Simulation summary

Formula	System	Method	Remark	Ionization energy [eV]
HfS2	2D sheet	DFT-PBE	-	6.4
Bi2Te3	2D sheet	HSE06@PBE	-	5.7
BiSnSbSe4	2D sheet	SCAN	doubtful	5.6
PtHfSe2Te2	2D sheet	rSCAN	doubtful	5.2